Calculated properties

| Crystal | Space group | System | Method | Remark | Result |
|---|---|---|---|---|---|
| rhombohedral Hf1 I2 Se1 | R3m, #160 | - | PBEsol | doubtful: it relaxed to a cell whose proportions differ from the given one's by over 8% | m_h* (harmonic average over directions) 1.277 mₑ; polycrystalline shear modulus in the Voigt-Reuss-Hill approximation 9.70 GPa; Young's modulus E in the Hill approximation 25.16 GPa; elastic stiffness coefficient c11 49.94 GPa; elastic stiffness coefficient c12 34.16 GPa |
| trigonal LaZrNbO6 (lanthanum zirconium niobium oxide) | P-31c, #163 | - | r²SCAN | doubtful | m_h* (harmonic average over directions) 1.868 mₑ |
| Mn3NbZn8 | P3m1 | on the lattice of Ti3NbZn8 | r²SCAN | - | N(E) within ~0.4 eV of E_F 0.444 states/eV per atom; spin polarization P close to the Fermi level -14.25 %; largest on-site spin moment 4.058 Bohr magnetons |
| monoclinic Cs3RbRhO4 (cesium rubidium rhodium oxide) | Cm, #8 | shear strain of +5.4% between the [010] and [100] directions | LDA | - | largest on-site spin moment 1.480 Bohr magnetons |
| rhombohedral Pb6 S1 Te6 Zn1 | R3m, #160 | - | PBEsol | - | volume 30.6 Å^3/atom |
| cubic Cd3SnTe4 (cadmium tin telluride) | Pm-3m, #221 | - | r²SCAN | - | N(E) within ~0.2 eV of E_F 0.174 states/eV per atom |
| monoclinic As3 Lu3 P2 Sb1 Sc3 | Cm, #8 | - | PET-MAD-S 1.6 (machine-learned potential) | - | polycrystalline shear modulus in the Voigt-Reuss-Hill approximation 64.15 GPa; Young's modulus E in the Hill approximation 153.8 GPa; Poisson's ratio ν_H in the Hill approximation 0.198; longitudinal wave velocity of the polycrystalline aggregate 5.016 km s⁻¹; shear sound speed (polycrystalline) 3.076 km s⁻¹; Debye temperature derived from elastic moduli 361.9 K |
| rhombohedral LiOsCl6 (lithium osmium chloride) | R-3, #148 | - | LDA | - | largest on-site spin moment 1.741 Bohr magnetons |
| AuCuIn2Bi4 | P3m1 | -1% biaxial strain in the (0001) plane | PET-OMat-S (machine-learned potential) | - | strain-induced change in total energy 0.786 meV per atom; average of the two in-plane principal stresses (tension taken as positive) -0.427 GPa |
| hexagonal ordered Nb0.5Ta0.5Ir3 | P-6m2, #187 | - | PBEsol | - | N(E) within ~0.2 eV of E_F 0.366 states/eV per atom |
| monoclinic Na-Ni-In compound NaNi2In2 | C2/m, #12 | - | PBEsol | - | formation energy per atom 0.03 eV atom⁻¹ |
| C7H9N | Fdd2 | at 1.5 GPa | HSE06+D3 | - | computed minimum direct band gap 5.303 eV |
| monoclinic C2 Lu2 N4 O1 | C2/c, #15 | - | HSE06 | - | computed E_g 4.94 eV |
| V6CrRu | P4/mmm | - | r²SCAN | - | ρ 7.372 g cm⁻³; mean NN distance 2.553 Å; length of lattice vector a 4.175 Å; unit-cell parameter c 5.927 Å; average of the 8 shortest interatomic distances from the Cr site 2.546 Å |
| CdScPdNi | P4/nmm | - | r²SCAN | - | volume 16.4 Å^3/atom |
| monoclinic ZrMoWO8 (zirconium molybdenum tungsten oxide) | Cm, #8 | at a pressure of 6 GPa | GW (G₀W₀@PBE) | - | computed E_g 4.56 eV |
| K3Na2Br5 | I4/mmm | on the lattice of K3In2Br5 | r²SCAN | - | mean NN distance 3.240 Å; average of the 6 shortest interatomic distances from the Na site 3.278 Å |
| tetragonal Ta-Mo-Co-Ru compound TaMoCo5Ru | P4/mmm, #123 | - | PBEsol | - | elastic stiffness coefficient c33 440.1 GPa; elastic stiffness coefficient c44 200.1 GPa; Poisson's ratio ν_H in the Hill approximation 0.266; longitudinal wave velocity of the polycrystalline aggregate 6.507 km s⁻¹; shear sound speed (polycrystalline) 3.677 km s⁻¹; Debye temperature derived from elastic moduli 534.3 K |
| orthorhombic V4CdO10 (vanadium cadmium oxide) | Amm2, #38 | uniaxial [001] strain of -0.75% | r²SCAN | - | length of lattice vector a 11.32 Å; lattice constant b 3.607 Å; unit-cell parameter c 10.75 Å; ρ 3.603 g cm⁻³; mean NN distance 1.757 Å; shortest Cd nearest-neighbour distance 2.195 Å |
| orthorhombic CaMgPb2P4 (calcium magnesium lead phosphide) | Aem2, #39 | - | MACE-MPA-0 (machine-learned potential) | - | shear sound speed (polycrystalline) 1.222 km s⁻¹; Debye temperature derived from elastic moduli 134.4 K |
| cubic perovskite lanthanum gallium oxide | - | - | vdW-DF-C09 | doubtful | m_h* (harmonic average over directions) 0.940 mₑ |
| orthorhombic ordered HgS0.2Te0.8 | Imm2, #44 | under biaxial strain of +2% in the (010) plane | GAM | - | volume 38.0 Å^3/atom |
| TaW2C2 | R-3m | - | LDA | - | N(E) within ~0.2 eV of E_F 0.381 states/eV per atom |
| tetragonal Mn-Ir-Co-Al compound MnIrCoAl | P4/nmm, #129 | uniaxial [001] strain of +1.6% | MS-B86bl | - | N(E) within ~0.2 eV of E_F 0.611 states/eV per atom; spin polarization P close to the Fermi level 70.95 %; largest on-site spin moment 3.183 Bohr magnetons |
| hexagonal Fe-Co-In compound FeCoIn | P6_3/mmc, #194 | - | WC | - | N(E) within ~0.2 eV of E_F 0.851 states/eV per atom; spin polarization P close to the Fermi level -35.44 %; largest on-site spin moment 2.499 Bohr magnetons |
| orthorhombic Cu1 Ge1 P2 | Ama2, #40 | - | BEEF-vdW | doubtful: it includes the strain energy of another functional's geometry | energy relative to the ordered I-42d structure -0.661 meV per atom |
| trigonal Cs2LiCrH6 (cesium lithium chromium hydride) | P-3m1, #164 | AFM stacking of FM (10-11) layers | HSE06 | - | computed E_g 4.68 eV |
| monoclinic CdIn4Se7 (cadmium indium selenide) | C2/c, #15 | at the lattice parameters of CdGa4Se7 | r²SCAN | - | mean NN distance 2.526 Å; average of the 4 shortest interatomic distances from the In site 2.544 Å |
| monoclinic In1 S3 Sb3 Te3 | Pm, #6 | - | r2SCAN+D3(BJ) | - | ρ 5.516 g cm⁻³; mean NN distance 2.699 Å; length of lattice vector a 7.034 Å; lattice constant b 4.065 Å; unit-cell parameter c 10.37 Å; angle between the a and c axes of the conventional cell 103.2 degrees |
| trigonal PdAuSb2 (palladium gold antimonide) | P-3m1, #164 | at a pressure of 2 GPa | r²SCAN | - | volume 21.8 Å^3/atom |
| monoclinic C12H14N4O2 | P2_1/c, #14 | at a pressure of 1.5 GPa | HLE16 | doubtful | electron effective mass 3.90 mₑ |
| monoclinic ordered Y2Se0.5Te2.5 | C2/m, #12 | under biaxial strain of -2.4% in the (010) plane | r²SCAN | - | maximum distance from Se to its first-shell neighbors 3.047 Å; perpendicular strain ε_⊥ along the (010) normal 1.309 % |